DFT results

- Ta4Co7Ag (R-3m): HSE06 net magnetization 1.36 μ_B/atom
- Ni3Co (P-6m2, No. 187), +0.5% biaxial strain in the (0001) plane: HSE06 net magnetization 1.11 μ_B/atom; vs lab value: unstrained Co0.25Ni0.75 (alloy, fcc, Fm-3m): saturation moment per atom 0.876 μB (298 K)
- VCsSe2 (C2/c, No. 15), spins alternating (110) planes: PBEsol net magnetization 0.00 μ_B/atom
- Cu9Ag2AlNi3 (Cm, No. 8): HISS net magnetization 0.18 μ_B/atom
- Cr2ScGe2 (I4/mmm, No. 139), -1% biaxial strain in the (001) plane: SOGGA net magnetization 0.00 μ_B/atom
- IrAg2BaF8 (P2/m, No. 10), +4.5% biaxial strain in the (100) plane, other dimensions held: r2SCAN net magnetization 0.08 μ_B/atom
- RuCr3Nb2Mn2 (Pmmm, No. 47): LDA (remark: doubtful) net magnetization 0.26 μ_B/atom
- praseodymium oxytelluride (P-3m1, No. 164): WC net magnetization 0.80 μ_B/atom
- UAuCu4 (F-43m), +1.6% uniaxial strain along [001]: PBEsol (remark: not the ground state; doubtful: a reported test of magnetic order or of stability may not show what is said of it) net magnetization 0.21 μ_B/atom
- IrCoMo4WTa (Pmm2, No. 25): PBEsol net magnetization 0.13 μ_B/atom
- AlPtCoTa (F-43m, No. 216): r2SCAN net magnetization 0.43 μ_B/atom
- RhIrSrO6 (P-31c, No. 163): optB88-vdW net magnetization 0.21 μ_B/atom
- CoLiF4 (Cmmm, No. 65): LDA (remark: not the ground state) net magnetization 0.00 μ_B/atom
- Mn2Ag2ZnO6 (R-3, No. 148): r2SCAN net magnetization 0.55 μ_B/atom
- Ni2Fe2Re3 (Imm2, No. 44), at 15 GPa: PBEsol net magnetization 0.34 μ_B/atom
- Sr2NiO2Br2 (I4/mmm), spins ferromagnetic: HSE06+D3(BJ) (remark: doubtful: the run may have ended in a false, metastable or unconverged electronic or spin state) net magnetization 0.00 μ_B/atom
- cerium tribromide (P6_3/m, No. 176): Hartree-Fock net magnetization 0.25 μ_B/atom
- CuCo (Pm-3m, No. 221): mBEEF (remark: doubtful: the cell isn't fully relaxed) net magnetization 0.90 μ_B/atom
- AgUSi (P6_3/mmc, No. 194): PBEsol+SOC net magnetization 0.64 μ_B/atom
- Ni4Cu3 (I4/mmm): PBEsol net magnetization 0.25 μ_B/atom
- CoPt4Fe5 (P4/mmm, No. 123): PBEsol net magnetization 1.72 μ_B/atom
- L12 trinickel aluminide, +2% biaxial strain in the (001) plane, other dimensions held: r2SCAN net magnetization 0.22 μ_B/atom; vs lab value: unstrained Ni3Al (L12, Pm-3m): saturation moment per atom 0.0575 μB
- Cu2UGe2 (P4/nmm, No. 129): rev-vdW-DF2 net magnetization 0.45 μ_B/atom; vs lab value: Cu2UGe2 (I4/mmm): saturation moment per atom 0.176 μB
- UO2Br (Cmcm, No. 63), +1.6% uniaxial strain along [100]: rVV10 net magnetization 0.25 μ_B/atom